## YMnCuP2 [I-4m2]
WC results
remark: not the ground state
formation energy from the elements: -0.80 eV/atom

## ZnCd₂S₂Se [Imm2]
r2SCAN meta-GGA results
formation energy from the elements: -0.82 eV/atom

## Ga₂Au₂Ce [I4/mmm]
OFR2 results
formation energy from the elements: -0.61 eV/atom

## Pb₂AsP [Amm2]
r2SCAN meta-GGA results
formation energy from the elements: 0.06 eV/atom

## NiAu₃Ta [C2/c]
DFT (PBEsol) results
formation energy from the elements: -0.08 eV/atom

## SnPb₂SiP₄ [I-4]
r²SCAN+rVV10 results
formation energy from the elements: 0.02 eV/atom

## Cu₄Ca₄TeSSe₄ [P-1]
DFT-LDA results
remark: doubtful: it includes the strain energy of another functional's geometry
formation energy from the elements: -1.10 eV/atom

## Bi₂AcLi₂Na [P-3m1]
DFT (PBEsol) results
formation energy from the elements: -0.72 eV/atom

## Rh4AuIn3 [P4/mmm]
PET-OMat-S (machine-learned potential) results
formation energy from the elements: -0.30 eV/atom

## Sn2As2Te5 [P3m1], P3m1 order with 21% unlike pairs
rev-vdW-DF2 results
formation energy from the elements: -0.13 eV/atom

## C₆H₆Te₆ [P2₁/c]
optPBE-vdW results
remark: doubtful: it includes the strain energy of another functional's geometry
formation energy from the elements: 0.31 eV/atom

## PtTiTe₄ [P2/m]
r²SCAN+D3(BJ) results
formation energy from the elements: -0.53 eV/atom

## Sr3Sn2O7 [Cmcm]
SevenNet-0 (machine-learned potential) results
formation energy from the elements: -2.36 eV/atom

## Cu4NiSn [C2]
DFT (PBEsol) results
formation energy from the elements: 0.00 eV/atom

## La2PdNiSn2 [P-6m2]
PET-OMat-S (machine-learned potential) results
remark: doubtful: it relaxed to a cell whose proportions differ from the given one's by over 8%
formation energy from the elements: -0.72 eV/atom

## C₇H₄BrNSe [P2₁]
r²SCAN+D3(BJ) results
formation energy from the elements: 0.08 eV/atom

## Cu₄Cd₃GeBi₄ [P-43m]
vdW-DF3-opt1 results
formation energy from the elements: 0.11 eV/atom

## GaYI [P-3m1]
rev-vdW-DF2 results
formation energy from the elements: -1.24 eV/atom

## MoSnSe₃Te [Pm]
rev-vdW-DF2 results
formation energy from the elements: -0.20 eV/atom

## NbMoB2 [Amm2]
OFR2 results
formation energy from the elements: -0.68 eV/atom

## SnCd₂SSe₂ [P-3m1]
DFT-LDA results
remark: doubtful: it includes the strain energy of another functional's geometry
formation energy from the elements: -0.47 eV/atom

## PdPt₄Fe₅ [Pmmm]
r2SCAN meta-GGA results
remark: doubtful: it includes the strain energy of another functional's geometry
formation energy from the elements: -0.29 eV/atom

## HfZr7C4O [R3m]
DFT-LDA results
formation energy from the elements: -1.16 eV/atom

## B1 SiC
r2SCAN meta-GGA results
formation energy from the elements: 0.47 eV/atom
lab value: SiC (phase not stated): formation enthalpy = -65.3 kJ/mol (298 K)